Calculated properties

Compound & Space group & System & Functional & Remark & Result \\
\hline
Nb3VN4 & P3m1 & (11-20) surface, 4.7 Å film & r²SCAN+SOC & - & CBM depth below vacuum 3.4 eV \\
Al$_{2}$CaZn$_{4}$ & I4/mmm, tetragonal & (101) face, slab thickness = 12.3 Å & r²SCAN & - & E$_{vac}$ − E$_{F}$ 4.5 eV \\
InN$_{3}$Sc$_{2}$ & Pmmm, orthorhombic & neutral nitrogen vacancy ($\mathrm{V_{N}}$) (site 1 of 4), 24-atom supercell, elemental reference states & HSE & doubtful: it includes the strain energy of another functional's geometry & E$_{f}$ 3.1 eV \\
BaHfSe$_{4}$Sr & Pm, monoclinic & - & SOGGA11-X & doubtful: it includes the strain energy of another functional's geometry & enthalpy of mixing ΔH$_{mix}$ from the P21/m end members Ba$_{2}$HfSe$_{4}$ and Sr$_{2}$HfSe$_{4}$ 13.78 meV per atom \\
Al$_{4}$CuIr$_{3}$La$_{2}$ & C222, orthorhombic & neutral copper-on-lanthanum antisite defect ($\mathrm{Cu_{La}}$), 30-atom supercell, elemental reference states & GGA-PBEsol & - & E$_{f}$ 3.4 eV \\
CaIrO$_{4}$ & P2$_{1}$/c, monoclinic & - & HSE & - & electronic density of states near the Fermi level (within about 0.4 eV) 0.123 states/eV per atom; near-E$_{F}$ spin polarization 91.20 %; maximum site-projected spin moment 0.422 μB \\
HfMgNiZn & F-43m, cubic & (110) face, slab thickness = 6.7 Å & r²SCAN & - & average nearest-neighbor distance 2.612 Å; vertical distance between the film's topmost and bottommost nuclei 4.900 Å; minimum distance between any two atoms 2.476 Å \\
Ca$_{2}$CrO$_{6}$Sb & P2$_{1}$/c, monoclinic & (010) face, slab thickness = 11.0 Å & HSE12s & - & theoretical energy band gap 2.0 eV \\